{"formula": "Y2Te5", "sg": "Cmcm", "xc": "r2SCAN+rVV10", "electronic density of states at the Fermi level N(EF) [per eV per atom]": 0.16}
{"formula": "tetragonal Cu12Zn3Ge", "sg": "P4/mmm, no. 123", "xc": "r2SCAN", "electronic density of states at the Fermi level N(EF) [per eV per atom]": 0.26}
{"formula": "orthorhombic Ag3TeS4", "sg": "Pmn2_1, no. 31", "xc": "r2SCAN+rVV10", "electronic density of states at the Fermi level N(EF) [per eV per atom]": 0.36}
{"formula": "rhombohedral Pd2PtAg", "sg": "R-3m, no. 166", "xc": "r2SCAN", "electronic density of states at the Fermi level N(EF) [per eV per atom]": 0.99}
{"formula": "orthorhombic Sr2Rh3Sb4", "sg": "Fmmm, no. 69", "xc": "r2SCAN", "electronic density of states at the Fermi level N(EF) [per eV per atom]": 0.42}
{"formula": "LaMnNi2", "sg": "R-3m", "xc": "r2SCAN", "electronic density of states at the Fermi level N(EF) [per eV per atom]": 0.56}
{"formula": "Ca2NiGe3", "sg": "Fmmm", "xc": "r2SCAN", "electronic density of states at the Fermi level N(EF) [per eV per atom]": 0.39}
{"formula": "monoclinic Ba4Sr3Ca2", "sg": "C2/m, no. 12", "xc": "r2SCAN", "electronic density of states at the Fermi level N(EF) [per eV per atom]": 0.61}
{"formula": "orthorhombic SrZr2Se4", "sg": "Cmcm, no. 63", "xc": "r2SCAN+rVV10", "electronic density of states at the Fermi level N(EF) [per eV per atom]": 0.36}
{"formula": "SrMgAl", "sg": "Imm2", "xc": "r2SCAN", "electronic density of states at the Fermi level N(EF) [per eV per atom]": 0.46}
{"formula": "cubic GaBi", "sg": "Fm-3m, no. 225", "xc": "r2SCAN+rVV10", "electronic density of states at the Fermi level N(EF) [per eV per atom]": 0.53}
{"formula": "orthorhombic Zr2CoP", "sg": "Amm2, no. 38", "xc": "r2SCAN", "electronic density of states at the Fermi level N(EF) [per eV per atom]": 0.61}
{"formula": "tetragonal ScMgSb", "sg": "P4/nmm, no. 129", "xc": "r2SCAN", "electronic density of states at the Fermi level N(EF) [per eV per atom]": 0.51}
{"formula": "trigonal Cs3Hg2SnBr9", "sg": "P-3m1, no. 164", "xc": "r2SCAN+rVV10", "electronic density of states at the Fermi level N(EF) [per eV per atom]": 0.066}
{"formula": "tetragonal CaRh2Sn", "sg": "P4/mmm, no. 123", "xc": "r2SCAN", "electronic density of states at the Fermi level N(EF) [per eV per atom]": 0.21}
{"formula": "Sc4Ga3", "sg": "R-3", "xc": "r2SCAN", "electronic density of states at the Fermi level N(EF) [per eV per atom]": 0.72}
{"formula": "orthorhombic Ni2Al", "sg": "Pnma, no. 62", "xc": "r2SCAN", "electronic density of states at the Fermi level N(EF) [per eV per atom]": 0.62}
{"formula": "La2Pt4AuSb3", "sg": "P-4m2", "xc": "r2SCAN", "electronic density of states at the Fermi level N(EF) [per eV per atom]": 0.39}
{"formula": "ScRuAl3", "sg": "Pm-3m", "xc": "r2SCAN", "electronic density of states at the Fermi level N(EF) [per eV per atom]": 0.28}
{"formula": "LaFeGe2", "sg": "Cmmm", "xc": "r2SCAN", "electronic density of states at the Fermi level N(EF) [per eV per atom]": 0.53}
{"formula": "orthorhombic Sr2InTeSe5", "sg": "Cmc2_1, no. 36", "xc": "r2SCAN+rVV10", "electronic density of states at the Fermi level N(EF) [per eV per atom]": 0.057}
{"formula": "hexagonal Ca2Ru12P7", "sg": "P-6, no. 174", "xc": "r2SCAN", "electronic density of states at the Fermi level N(EF) [per eV per atom]": 0.49}
{"formula": "hexagonal Ca3Cu8Sn4", "sg": "P6_3mc, no. 186", "xc": "r2SCAN", "electronic density of states at the Fermi level N(EF) [per eV per atom]": 0.37}
{"formula": "Y3GaSi", "sg": "Cmmm", "xc": "r2SCAN", "electronic density of states at the Fermi level N(EF) [per eV per atom]": 0.38}
{"formula": "Ni2Pt3Zn", "sg": "P4/mmm", "xc": "r2SCAN", "electronic density of states at the Fermi level N(EF) [per eV per atom]": 0.75}
{"formula": "monoclinic RuPt5", "sg": "C2/m, no. 12", "xc": "r2SCAN", "electronic density of states at the Fermi level N(EF) [per eV per atom]": 1.40}
{"formula": "tetragonal Ta2NbPt", "sg": "P4_2/mmc, no. 131", "xc": "r2SCAN", "electronic density of states at the Fermi level N(EF) [per eV per atom]": 1.19}
{"formula": "monoclinic Y2Ti3Ge4", "sg": "P2_1/c, no. 14", "xc": "r2SCAN", "electronic density of states at the Fermi level N(EF) [per eV per atom]": 0.55}
{"formula": "tetragonal Ni6AlSn", "sg": "P4/mmm, no. 123", "xc": "r2SCAN", "electronic density of states at the Fermi level N(EF) [per eV per atom]": 0.41}
{"formula": "orthorhombic HfTi2Al", "sg": "Cmcm, no. 63", "xc": "r2SCAN", "electronic density of states at the Fermi level N(EF) [per eV per atom]": 0.36}
{"formula": "tetragonal La2Cu4Al3Sn", "sg": "P-4m2, no. 115", "xc": "r2SCAN", "electronic density of states at the Fermi level N(EF) [per eV per atom]": 0.55}
{"formula": "SrCu2Al", "sg": "P63/mmc", "xc": "r2SCAN", "electronic density of states at the Fermi level N(EF) [per eV per atom]": 0.42}